Simulation summary

At the DFT (r2SCAN) level, Y2NiIr3Si4 (P-4m2) shows a log moment slope with log volume of 3.37 and a hydrostatic bulk modulus of 176 GPa. According to DFT (r2SCAN), Fe3Pd3Pt2 (Pmmm) has a log moment slope with log volume of 0.30 and a hydrostatic bulk modulus of 200 GPa. According to DFT (r2SCAN), Ti4Cr2Ge5 (Ibam) has a log moment slope with log volume of 2.51 and a hydrostatic bulk modulus of 118 GPa. At the DFT (r2SCAN) level, Ti3FeAs2 (P-4m2) shows a log moment slope with log volume of 1.46 and a hydrostatic bulk modulus of 144 GPa.